{"formula": "HfSiO4", "sg": "I41/amd", "case": "(N_{O}–P_{Si}) defect complex, charge -1, spin 1/2, about C1 symmetry, nucleus: O with 1 Si at 1.61 Å and 2 Hf at 2.17 to 2.18 Å, 2.17 Å from the atom with the most spin", "xc": "hybrid DFT (HSE06)", "remark": "this charge is never the stable one; the sign means little, as η is near 1", "oxygen-17 quadrupole coupling constant (QCC) [MHz]": 2.78, "ηQ": 0.99}